We ran PBEsol on Ba2AuO2I(11-20) surface (space group R-3m) (4.3 Å film) and found that its conduction band minimum below the vacuum level is 1.28 eV.

We ran r2SCAN on double perovskite La2ZnTiO6(010) surface (5.6 Å film) and found that its conduction band minimum below the vacuum level is 1.74 eV.

When GaBP2(11-20) surface (space group P3m1) (5.2 Å film) is calculated with PBEsol, the conduction band minimum below the vacuum level is 5.13 eV.

We ran LDA on ZnWO4(001) surface (space group P21/c) (10.3 Å film) and found that its conduction band minimum below the vacuum level is 5.37 eV.

When SnZrBr6(11-20) surface (space group R-3) (13.6 Å film) is calculated with rMS-RPBEl (remark: doubtful: the cells may differ in a second way, such as a distortion that only some of them made, so their differences needn't come from the stated change), the conduction band minimum below the vacuum level is 4.16 eV.

When AgInHfS3(110) surface (space group Cmcm) (10.5 Å film) is calculated with PBEsol, the conduction band minimum below the vacuum level is 4.44 eV.

We ran HSEsol on the (010) surface of Tl3SeF (space group P21/m) (8.5 Å film) and found that its conduction band minimum below the vacuum level is 2.52 eV.

When the (100) surface of BaTiO3 (space group C2/m) (12.9 Å film) is calculated with r2SCAN, the conduction band minimum below the vacuum level is 1.49 eV. As measured, BaTiO3 (phase not stated) has an electron affinity of 3.82 eV (conduction band minimum relative to vacuum).